Compound	Symmetry	Functional	Remark	Result
ZnZr2F11	C2/c	HSE06	-	calculated least direct gap 2.25 eV
AuFrBr2Cl	I4/mmm	HSE06	-	calculated least direct gap 0.88 eV; calculated band gap with spin-orbit coupling 0.82 eV; calculated least direct gap with spin-orbit coupling 0.85 eV
Li2MnTi2S6	C2/m	HSE06	-	calculated least direct gap 1.08 eV
AlPoBr	P2_1/c	HSE06	-	calculated least direct gap 3.06 eV; calculated band gap with spin-orbit coupling 2.44 eV; calculated least direct gap with spin-orbit coupling 2.47 eV
1212-type Cu2PrBa2TlO7	-	HSE06	4f levels left out	calculated least direct gap 2.41 eV
PdAc3O6	P-1	HSE06	-	calculated least direct gap 1.38 eV
Cs2MnSO4F3	P2_1/c	r2SCAN+U	-	calculated least direct gap 2.06 eV
NaCO2Br	C2/m	HSE06	-	calculated least direct gap 5.38 eV; calculated band gap with spin-orbit coupling 5.21 eV
PtEuH6	R-3m	HSE06	-	calculated least direct gap 1.77 eV
Cd3SeS2	Fdd2	r2SCAN+rVV10	-	calculated least direct gap 1.32 eV
TmHo2TbN4	P2/m	HSE06	4f levels left out	calculated least direct gap 0.89 eV
VBaOF5	Pbcm	HSE06	-	calculated least direct gap 5.01 eV; calculated band gap with spin-orbit coupling 5.00 eV